Computed values

[r2SCAN with HSE06's shift] Zn22Sn13.4W3.9O60.6 glass (remark: a learned potential made the glass): calculated Tauc gap energy ET = 2.994 eV, index of refraction at 633 nm = 2.064
[r2SCAN+rVV10] amorphous Si₀.₅₇Al₀.₄₃OxNy (N/(N+O) = 0.1) (remark: a learned potential made the glass): minimum thermal conductivity κ_min at room temperature from the Cahill model = 1.3 W/mK, κ_min (Cahill-Pohl, high-T limit) = 1.6 W/mK, longitudinal sound speed cL = 7.02 km/s, transverse sound velocity vt = 4.07 km/s